We ran r²SCAN on Zn5Ag4Sc2 in #69 and found that its field gradient Vzz (Sc) is 3.14 ×10²¹ V/m², its field gradient's asymmetry (Sc) is 0.17, its quadrupole coupling size (Sc) is 16.7 MHz, its highest NQR line (Sc) is 3.57 MHz, its field gradient Vzz (Ag) is -2.91 ×10²¹ V/m² and its field gradient's asymmetry (Ag) is 0.91.

When InRh2U2 in #127 is calculated with r²SCAN, the field gradient Vzz (Rh) is -13.0 ×10²¹ V/m², the field gradient's asymmetry (Rh) is 0.52, the field gradient Vzz (In) is 7.69 ×10²¹ V/m², the field gradient's asymmetry (In) is 0.00, the quadrupole coupling size (In) is 143 MHz and the highest NQR line (In) is 23.9 MHz.

When Zn3AgY in #63 is calculated with r²SCAN, the unscreened plasma energy of free electrons is 4.95 eV, the least unscreened plasma energy over polarisations is 4.41 eV, the lowest plasmon is 11.84 eV, the plasmonic quality −ε1/ε2 at 633 nm is 1.3, the sunlight absorbed by an opaque piece is 31 % and the daylight through a 10 nm film is 44 %.

When Ti4SnN2Se in P-6m2 is calculated with r²SCAN, the electrons per atom (filled shells, Ti 3d) is 2.8, the band centre from the Fermi level (filled shells, Ti 3d) is -2.77 eV, the electrons per atom (filled shells, Sn 5s) is 1.5, the band centre from the Fermi level (filled shells, Sn 5s) is -7.83 eV, the electrons per atom (filled shells, Sn 5p) is 2.9 and the band centre from the Fermi level (filled shells, Sn 5p) is -3.54 eV.

We ran r²SCAN on Ga2NiLa6 in #189 and found that its states at the Fermi level per eV per atom of its element (La 5d) is 0.88, its states at the Fermi level per eV per atom of its element (La 4f) is 0.11, its states at the Fermi level per eV per atom of its element (Ni 3d) is 0.16, its states at the Fermi level per eV per atom of its element (Ga 4s) is 0.033 and its states at the Fermi level per eV per atom of its element (Ga 4p) is 0.52.

We ran HSE06 on NaRuP2O8 in #148 and found that its theoretical band gap is 2.05 eV.

We ran r2SCAN+rVV10 on BaSc2Bi2O in P4/mmm and found that its unscreened plasma energy of free electrons is 1.78 eV, its least unscreened plasma energy over polarisations is 1.40 eV, its lowest plasmon is 11.36 eV, its sunlight absorbed by an opaque piece is 63 %, its daylight through a 10 nm film is 38 % and its width of hyperbolic range is 0.00 eV.

When Cr2O5P in #15 is calculated with r2SCAN+U, the field gradient Vzz (P) is 2.41 ×10²¹ V/m² and the field gradient's asymmetry (P) is 0.67.

We ran r²SCAN on ordered Sr0.8Ca0.2Mg in #123 and found that its width of hyperbolic range is 0.00 eV and its mean interband ε2 from 800 to 2500 nm is 15.

We ran r²SCAN on Ru2Mg3Y2 in #12 and found that its interband ε2 (0.5 eV) is 48, its interband ε2 (0.75 eV) is 49, its interband ε2 (1 eV) is 41, its interband ε2 (1.25 eV) is 33, its interband ε2 (1.5 eV) is 27 and its interband ε2 (2 eV) is 20.

When InGaPaCl6 in P-31c is calculated with r2SCAN+rVV10, the sizes of spin moments (with spin-orbit coupling, Pa) is 0.86 μB and the net spin moment (with spin-orbit coupling) is 0.93 μB per formula unit.

We ran r2SCAN+rVV10 on Tl6Se2IBr2 in #12 and found that its nearest neighbours (Tl–Se) is 2.93 Å, its nearest neighbours (Tl–Br) is 3.12 Å and its nearest neighbours (Tl–I) is 3.43 Å.